First-principles data

- L12 PdAu3: PET-OMAD-S (machine-learned potential) K0 172 GPa
- SnH2 (I4/mmm): WC calculated bandgap energy 0.00 eV